Calculated properties

Crystal  Space group  Method  Permittivity at 633 nm (ε1)  Permittivity at 633 nm (ε2)
SrLa$_2$Pd$_4$As$_4$  Pmmm  DFT-r2SCAN  3.9  14
MnCuAu$_2$  P4/mmm  DFT-r2SCAN  -6.9  7.9
Mg3ZnIn3  Cmmm  DFT-r2SCAN  -21  14
V$_2$NiB$_2$  P4/mbm  DFT-r2SCAN  4.1  23
Zr$_3$RhPd$_2$Zn$_3$  P$\bar{6}$2m  DFT-r2SCAN  5.5  21
Ca$_3$Cu$_2$Si$_4$  C2/m  DFT-r2SCAN  6.1  12
Sr$_5$Ag$_5$Zn$_2$  C2/m  DFT-r2SCAN  -9.9  10
Ba$_2$Au$_6$SiBi  R$\bar{3}$m  DFT-r2SCAN  -4.7  19
ScMgIrPt  F$\bar{4}$3m  DFT-r2SCAN  -10  11
MgCu$_8$Zn$_2$  Immm  DFT-r2SCAN  -18  5.3
Li$_3$Cu$_2$Ge$_2$  R$\bar{3}$m  DFT-r2SCAN  -8.0  8.3
Ca2ZnSb2  Ibam  r2SCAN+rVV10  18  7.3
Ca$_2$Cu$_5$Zn$_{12}$  R$\bar{3}$m  DFT-r2SCAN  -19  12
YAg6Zn6  Immm  DFT-r2SCAN  -17  14
TaMn$_4$Zn  F$\bar{4}$3m  DFT-r2SCAN  -6.5  35
Ag$_2$InBi$_2$  P2$_1$/m  r2SCAN+rVV10  -22  26
Sc$_2$AuAl  Amm2  DFT-r2SCAN  -2.6  13
La$_2$MgPt$_3$Sn$_4$  P$\bar{4}$m2  DFT-r2SCAN  3.4  16
Ba$_2$IrPdN  P4/mmm  r2SCAN+rVV10  3.1  14
Cu$_3$SbS$_4$  P$\bar{4}$3m  DFT-r2SCAN  6.6  5.6
YScGa$_2$  Amm2  DFT-r2SCAN  -0.22  17
BaPd2In5  Immm  DFT-r2SCAN  -12  19
LaMg9Rh2  I41/amd  DFT-r2SCAN  -9.3  17
Ca2Pt2ZnIn3  Cm  DFT-r2SCAN  -4.6  14
Sr$_2$Au$_9$Bi  R$\bar{3}$m  DFT-r2SCAN  -9.1  20
Sr$_2$Rh$_4$AgSn$_3$  P$\bar{4}$m2  DFT-r2SCAN  -3.2  15
La$_4$Pt$_2$Ag$_5$  P2/m  DFT-r2SCAN  -5.4  12
Li$_2$BaCd$_2$Ge$_2$  R$\bar{3}$m  DFT-r2SCAN  4.5  16
Sr$_2$NiB$_{10}$  Pbam  DFT-r2SCAN  8.1  18
LaMgPd$_2$  Pmmn  DFT-r2SCAN  -6.6  12
Ca2Pd3GaGe4  P-4m2  DFT-r2SCAN  -7.0  13
ZrCoRhAl  F$\bar{4}$3m  DFT-r2SCAN  13  16